Relaxed structures from a DFT study of La on Mg's site in Mg3CdTe4 (P-43m)

They can include metastable forms and reference structures, such as a clean host or a free molecule. Learned potentials proposed many of the starting structures, and made any amorphous part.

A periodic cell (Cd6LaMg17Te24, net moment 1 μB), relaxed in HSE06 with forces of up to 0.14 eV/Å left:
48
Lattice="6.4584 -6.4584 6.4584 6.4584 -6.4584 -6.4584 6.4584 12.9167 0" pbc="T T T"
Te 8.214 -4.988 -5.034
Te 8.11 1.612 -4.852
Te 11.266 4.832 -4.853
Te 11.254 -1.629 -4.847
Mg 9.729 -6.478 -3.257
La 6.459 -3.215 -3.207
Mg 12.906 -3.155 -3.23
Mg 9.755 0.064 -3.234
Mg 6.5 3.185 -3.234
Mg 12.881 3.261 -3.239
Mg 9.632 6.39 -3.234
Te 8.063 -8.06 -1.686
Te 11.243 -4.748 -1.702
Te 4.858 1.588 -1.682
Te 14.554 -1.621 -1.619
Te 11.309 1.676 -1.603
Te 8.079 4.771 -1.607
Te 8.279 -1.433 -1.431
Te 11.121 7.895 -1.448
Cd 12.922 -6.376 -0.125
Mg 3.289 3.216 -0.082
Mg 16.089 3.23 -0.084
Mg 16.147 -3.236 -0.014
Cd 12.924 0.004 0.004
Mg 9.692 3.223 0.04
Cd 6.462 6.44 0
Mg 9.76 -3.222 0.076
Cd 6.464 0.082 0.094
Cd 12.917 6.365 0.086
Mg 9.627 9.665 0.067
Te 11.159 -7.934 1.42
Te 8.074 -4.805 1.625
Te 4.842 -1.662 1.625
Te 14.584 1.622 1.615
Te 11.346 -1.626 1.685
Te 8.103 1.687 1.719
Te 11.277 4.765 1.716
Te 8.039 8.075 1.681
Mg 9.646 -6.446 3.2
Mg 6.458 -3.233 3.232
Mg 9.7 -0.009 3.235
Mg 12.93 3.149 3.23
Mg 9.682 6.459 3.235
Te 8.104 -1.642 4.803
Te 11.286 1.61 4.841
Te 14.594 4.74 4.758
Te 11.278 8.09 4.806
Cd 12.916 6.362 6.338

A periodic cell (Cd6LaMg17Te24, charge -3), relaxed in HSE06:
48
Lattice="6.4584 -6.4584 6.4584 6.4584 -6.4584 -6.4584 6.4584 12.9167 0" pbc="T T T"
Te 8.389 -5.194 -5.065
Te 11.299 4.69 -4.872
La 6.49 -3.239 -3.55
Mg 9.551 -0.092 -3.387
Mg 9.86 6.584 -3.399
Mg 12.859 -3.251 -3.195
Mg 12.909 3.229 -3.209
Mg 6.485 3.255 -3.211
Mg 9.841 -6.444 -3.113
Te 14.584 -1.608 -1.719
Te 11.234 1.571 -1.734
Te 8.167 4.916 -1.745
Te 4.779 1.745 -1.627
Te 14.607 4.759 -1.634
Te 11.469 -4.908 -1.545
Te 8.203 -1.536 -1.408
Te 11.189 8.025 -1.406
Mg 16.157 -3.226 -0.074
Cd 12.902 -0.004 -0.099
Mg 9.695 3.245 -0.137
Cd 6.5 6.476 -0.097
Mg 9.834 -3.33 -0.039
Cd 6.384 0.124 0.015
Cd 12.998 6.367 0.022
Mg 9.55 9.817 -0.039
Mg 9.841 -9.799 0.066
Mg 3.074 3.391 0.081
Cd 13.98 -7.445 0.922
Cd 18.32 1.005 0.907
Te 11.014 -7.733 1.439
Te 8.124 -4.83 1.584
Te 14.551 -4.68 1.589
Te 4.819 -1.614 1.578
Te 11.355 -1.644 1.585
Te 14.466 1.62 1.576
Te 8.099 1.752 1.579
Te 11.291 4.732 1.584
Te 4.934 4.861 1.588
Te 8.038 8.125 1.589
Mg 6.473 -3.217 3.088
Mg 9.706 0.026 3.06
Mg 9.684 6.455 3.067
Mg 12.989 3.261 3.256
Mg 9.554 -6.451 3.367
Te 8.129 -1.603 4.565
Te 11.249 8.108 4.563
Te 11.271 1.616 4.738
Te 14.364 4.925 4.911

A periodic cell (Cd6LaMg17Te24, charge -2, net moment 1 μB), relaxed in HSE06:
48
Lattice="6.4584 -6.4584 6.4584 6.4584 -6.4584 -6.4584 6.4584 12.9167 0" pbc="T T T"
Te 8.52 -5.15 -5.063
Te 11.216 4.782 -4.833
La 6.601 -3.262 -3.513
Mg 9.559 -0.079 -3.368
Mg 6.481 3.207 -3.252
Mg 9.659 6.458 -3.274
Mg 12.851 -3.271 -3.184
Mg 12.867 3.235 -3.242
Mg 9.916 -6.481 -3.094
Te 14.565 -1.593 -1.727
Te 11.239 1.588 -1.716
Te 4.799 1.671 -1.677
Te 8.072 4.839 -1.655
Te 14.487 4.876 -1.708
Te 11.499 -4.94 -1.507
Te 11.095 8.063 -1.515
Te 8.23 -1.543 -1.392
Mg 16.163 -3.198 -0.122
Cd 12.919 0.017 -0.083
Mg 9.701 3.23 -0.085
Mg 16.088 3.265 -0.064
Mg 9.511 9.849 -0.061
Mg 9.86 -3.344 -0.021
Cd 6.395 0.103 0.031
Mg 3.174 3.393 -0.038
Cd 6.47 6.501 -0.034
Cd 12.891 6.47 -0.003
Cd 12.252 -12.156 0.652
Cd 13.988 -7.453 0.942
Te 10.992 -7.89 1.494
Te 8.11 -4.84 1.576
Te 14.609 -4.672 1.57
Te 4.831 -1.664 1.575
Te 11.37 -1.634 1.589
Te 14.529 1.636 1.578
Te 8.097 1.729 1.604
Te 4.913 4.848 1.606
Te 11.289 4.78 1.597
Te 8.058 8.149 1.609
Mg 6.509 -3.217 3.114
Mg 9.731 0.03 3.078
Mg 9.686 6.471 3.116
Mg 13.008 3.287 3.242
Mg 9.526 -6.495 3.34
Te 8.135 -1.584 4.586
Te 4.744 -4.721 4.662
Te 11.307 1.638 4.736
Te 14.287 4.989 4.951

A periodic cell (Cd6LaMg17Te24, charge +1), relaxed in DD-RSH-CAM:
48
Lattice="6.4584 -6.4584 6.4584 6.4584 -6.4584 -6.4584 6.4584 12.9167 0" pbc="T T T"
Te 8.239 -4.974 -4.996
Te 11.271 -1.639 -4.83
Te 8.113 1.631 -4.829
Te 11.266 4.817 -4.833
Mg 9.784 0.082 -3.255
Mg 9.601 6.371 -3.257
Mg 9.764 -6.512 -3.226
La 6.45 -3.214 -3.216
Mg 12.928 -3.18 -3.231
Mg 6.487 3.209 -3.232
Mg 12.891 3.238 -3.237
Te 8.072 -8.07 -1.686
Te 11.271 -4.778 -1.679
Te 4.849 1.6 -1.68
Te 14.561 -1.632 -1.626
Te 11.31 1.673 -1.604
Te 8.076 4.774 -1.608
Te 8.283 -1.467 -1.473
Te 11.107 7.916 -1.477
Cd 12.976 -6.372 -0.102
Mg 3.309 3.248 -0.079
Mg 16.067 3.198 -0.085
Mg 16.147 -3.235 -0.016
Cd 12.929 -0.004 -0.003
Mg 9.691 3.224 0.023
Cd 6.457 6.449 -0.007
Mg 9.786 -3.239 0.081
Cd 6.442 0.084 0.086
Cd 12.943 6.36 0.084
Mg 9.599 9.683 0.078
Te 11.122 -7.932 1.442
Te 8.07 -4.789 1.611
Te 4.844 -1.673 1.613
Te 14.568 1.633 1.632
Te 11.331 -1.623 1.681
Te 8.11 1.666 1.689
Te 11.269 4.786 1.688
Te 8.052 8.071 1.679
Mg 9.609 -6.404 3.229
Mg 6.457 -3.231 3.234
Mg 9.7 -0.003 3.236
Mg 12.908 3.175 3.23
Mg 9.681 6.454 3.238
Te 4.821 -4.82 4.811
Te 8.104 -1.65 4.808
Te 11.279 1.621 4.834
Te 14.572 4.772 4.78
Cd 12.871 6.363 6.364

A periodic cell (Cd6LaMg17Te24, net moment 1 μB), relaxed in DD-RSH-CAM:
48
Lattice="6.4584 -6.4584 6.4584 6.4584 -6.4584 -6.4584 6.4584 12.9167 0" pbc="T T T"
Te 8.316 -5.004 -4.982
Te 11.265 -1.658 -4.804
Te 8.177 1.762 -4.804
Te 11.217 4.868 -4.84
La 6.59 -2.914 -3.503
Mg 9.734 0.087 -3.262
Mg 12.864 3.26 -3.301
Mg 12.859 -3.269 -3.162
Mg 6.497 3.258 -3.216
Mg 9.633 6.478 -3.223
Mg 9.849 -6.448 -3.126
Te 14.481 4.875 -1.759
Te 14.546 -1.607 -1.696
Te 4.89 1.586 -1.685
Te 11.231 8.116 -1.65
Te 11.264 -11.242 -1.636
Te 11.319 1.682 -1.633
Te 8.09 4.842 -1.604
Te 11.504 -4.989 -1.482
Te 8.363 -1.487 -1.408
Mg 16.145 -3.176 -0.074
Mg 3.306 3.245 -0.098
Mg 15.933 3.18 -0.134
Cd 6.455 -6.453 -0.028
Mg 9.879 -3.363 0.032
Cd 12.903 -0.034 -0.027
Mg 9.703 3.252 -0.009
Cd 6.437 6.451 0.03
Mg 9.644 9.705 -0.012
Cd 6.486 0.05 0.089
Cd 13.311 -6.892 0.434
Te 10.784 -7.923 1.45
Te 8.025 -4.746 1.585
Te 4.807 -1.635 1.604
Te 14.498 1.615 1.626
Te 11.278 4.853 1.627
Te 8.077 8.118 1.63
Te 11.32 -1.642 1.659
Te 8.111 1.715 1.665
Mg 6.42 -3.195 3.2
Mg 9.708 0.029 3.182
Mg 12.88 3.221 3.201
Mg 9.688 6.494 3.206
Mg 9.508 -6.33 3.281
Te 8.168 -1.684 4.705
Te 11.28 1.633 4.822
Te 14.498 4.806 4.805
Cd 12.864 6.424 6.425

A periodic cell (Cd6LaMg17Te24, charge -1), relaxed in DD-RSH-CAM:
48
Lattice="6.4584 -6.4584 6.4584 6.4584 -6.4584 -6.4584 6.4584 12.9167 0" pbc="T T T"
Te 8.321 -5.065 -5.009
Te 11.246 4.902 -4.854
Mg 9.529 -0.032 -3.407
La 6.66 -3.063 -3.326
Mg 12.816 3.26 -3.252
Mg 9.578 6.459 -3.275
Mg 6.46 3.235 -3.227
Mg 9.843 -6.45 -3.128
Mg 12.833 -3.246 -3.149
Te 11.252 -11.219 -1.67
Te 14.549 -1.573 -1.709
Te 11.2 1.624 -1.727
Te 14.486 4.856 -1.725
Te 4.804 1.661 -1.648
Te 8.067 4.834 -1.635
Te 11.11 8.037 -1.584
Te 11.428 -4.929 -1.531
Te 8.324 -1.431 -1.298
Mg 16.151 -3.133 -0.077
Cd 12.856 0.014 -0.1
Mg 9.686 3.236 -0.054
Mg 16.02 3.249 -0.065
Mg 9.876 -3.332 0.031
Mg 3.185 3.363 -0.033
Cd 12.898 6.449 -0.017
Cd 6.467 6.493 -0.006
Mg 9.604 9.742 0.004
Cd 6.411 0.137 0.105
Cd 13.964 -7.386 0.925
Te 10.997 -7.956 1.482
Te 8.056 -4.795 1.579
Te 14.572 -4.605 1.565
Te 4.806 -1.644 1.606
Te 11.343 -1.606 1.641
Te 14.481 1.633 1.574
Te 4.883 4.841 1.621
Te 11.248 4.833 1.616
Te 8.048 8.163 1.646
Te 8.098 1.761 1.667
Mg 9.709 0.05 3.143
Mg 9.609 -6.39 3.225
Mg 6.462 -3.202 3.176
Mg 12.88 3.222 3.179
Mg 9.673 6.514 3.18
Te 8.13 -1.604 4.631
Te 11.276 1.661 4.803
Te 14.503 4.815 4.76
Cd 12.864 6.45 6.365

A periodic cell (Cd6LaMg17Te24, charge -2, net moment 1 μB), relaxed in DD-RSH-CAM:
48
Lattice="6.4584 -6.4584 6.4584 6.4584 -6.4584 -6.4584 6.4584 12.9167 0" pbc="T T T"
Te 8.532 -5.15 -5.06
Te 11.207 4.776 -4.826
La 6.606 -3.26 -3.513
Mg 9.564 -0.08 -3.365
Mg 9.655 6.459 -3.27
Mg 12.855 -3.27 -3.185
Mg 12.866 3.236 -3.242
Mg 9.919 -6.487 -3.093
Te 14.568 -1.597 -1.728
Te 11.237 1.595 -1.716
Te 4.799 1.674 -1.679
Te 8.074 4.833 -1.657
Te 14.489 4.873 -1.712
Te 11.493 -4.932 -1.511
Te 11.083 8.067 -1.514
Te 8.245 -1.542 -1.387
Mg 16.163 -3.198 -0.123
Cd 12.919 0.018 -0.082
Mg 9.701 3.23 -0.083
Mg 16.082 3.266 -0.066
Mg 9.508 9.847 -0.052
Mg 9.863 -3.343 -0.011
Cd 6.398 0.102 0.034
Mg 3.177 3.39 -0.035
Cd 6.47 6.5 -0.034
Cd 12.888 6.47 -0.002
Cd 12.282 -12.196 0.616
Cd 13.959 -7.423 0.913
Te 10.977 -7.894 1.497
Te 8.112 -4.837 1.579
Te 14.62 -4.664 1.581
Te 4.828 -1.668 1.579
Te 11.371 -1.635 1.594
Te 14.532 1.64 1.584
Te 8.101 1.733 1.608
Te 4.91 4.844 1.61
Te 11.284 4.777 1.601
Te 8.058 8.15 1.617
Mg 6.506 -3.218 3.114
Mg 9.732 0.032 3.077
Mg 9.683 6.47 3.117
Mg 12.937 -3.251 3.206
Mg 13.004 3.288 3.242
Mg 9.525 -6.488 3.34
Te 8.148 -1.595 4.577
Te 4.737 -4.716 4.655
Te 11.302 1.642 4.733
Te 14.292 4.985 4.949

A periodic cell (Cd6LaMg17Te24, charge -3), relaxed in DD-RSH-CAM:
48
Lattice="6.4584 -6.4584 6.4584 6.4584 -6.4584 -6.4584 6.4584 12.9167 0" pbc="T T T"
Te 8.405 -5.194 -5.06
Te 11.286 4.682 -4.861
La 6.489 -3.238 -3.554
Mg 9.554 -0.092 -3.383
Mg 9.857 6.585 -3.394
Mg 12.862 -3.251 -3.196
Mg 12.91 3.228 -3.209
Mg 6.484 3.255 -3.211
Mg 9.846 -6.452 -3.11
Te 14.586 -1.612 -1.722
Te 11.233 1.577 -1.735
Te 8.167 4.909 -1.745
Te 4.779 1.746 -1.629
Te 14.608 4.756 -1.638
Te 11.465 -4.902 -1.548
Te 8.217 -1.537 -1.404
Te 11.177 8.027 -1.402
Mg 16.157 -3.226 -0.078
Cd 12.903 -0.003 -0.097
Mg 9.695 3.245 -0.135
Cd 6.498 6.475 -0.096
Mg 9.838 -3.33 -0.03
Cd 6.388 0.122 0.018
Cd 12.996 6.368 0.024
Mg 9.547 9.816 -0.031
Mg 9.838 -9.8 0.066
Mg 3.077 3.39 0.082
Cd 13.955 -7.415 0.892
Cd 18.344 0.974 0.877
Te 10.996 -7.731 1.439
Te 8.127 -4.826 1.586
Te 14.563 -4.671 1.599
Te 4.815 -1.618 1.581
Te 11.356 -1.646 1.591
Te 14.469 1.624 1.583
Te 8.103 1.756 1.584
Te 11.286 4.729 1.588
Te 4.931 4.857 1.592
Te 8.038 8.126 1.595
Mg 6.473 -3.217 3.085
Mg 9.707 0.028 3.058
Mg 9.681 6.453 3.066
Mg 12.986 3.263 3.257
Mg 9.55 -6.442 3.368
Te 8.14 -1.613 4.555
Te 11.238 8.117 4.553
Te 11.267 1.62 4.733
Te 14.371 4.92 4.909

A periodic cell (Cd6LaMg17Te24, net moment 1 μB), relaxed in DD-RSH-CAM with forces of up to 0.11 eV/Å left:
48
Lattice="6.4584 -6.4584 6.4584 6.4584 -6.4584 -6.4584 6.4584 12.9167 0" pbc="T T T"
Te 8.235 -5.015 -5.039
Te 11.241 -1.631 -4.827
Te 8.1 1.622 -4.843
Te 11.269 4.818 -4.844
Mg 9.739 -6.504 -3.252
La 6.49 -3.21 -3.201
Mg 12.904 -3.154 -3.219
Mg 9.749 0.077 -3.226
Mg 6.485 3.195 -3.231
Mg 12.901 3.254 -3.241
Mg 9.638 6.384 -3.233
Te 8.082 -8.082 -1.679
Te 11.231 -4.749 -1.707
Te 4.845 1.597 -1.682
Te 14.558 -1.617 -1.619
Te 11.313 1.689 -1.608
Te 8.081 4.769 -1.612
Te 8.283 -1.419 -1.427
Te 11.129 7.875 -1.449
Cd 12.913 -6.371 -0.117
Mg 3.281 3.218 -0.068
Mg 16.107 3.217 -0.069
Mg 16.142 -3.236 -0.008
Cd 12.92 0.006 0.007
Mg 9.69 3.225 0.035
Cd 6.46 6.441 0.002
Mg 9.753 -3.219 0.069
Cd 6.456 0.093 0.1
Cd 12.933 6.35 0.086
Mg 9.643 9.652 0.052
Te 11.151 -7.93 1.426
Te 8.081 -4.806 1.621
Te 4.847 -1.678 1.623
Te 14.594 1.619 1.623
Te 11.331 -1.627 1.689
Te 8.101 1.697 1.725
Te 11.276 4.76 1.711
Te 8.058 8.074 1.678
Mg 9.648 -6.44 3.204
Mg 6.467 -3.239 3.229
Mg 9.693 -0.004 3.241
Mg 12.93 3.149 3.222
Mg 9.69 6.453 3.233
Te 14.607 4.727 4.748
Te 8.097 -1.645 4.811
Te 11.284 1.619 4.838
Te 11.287 8.086 4.808
Cd 12.92 6.339 6.336
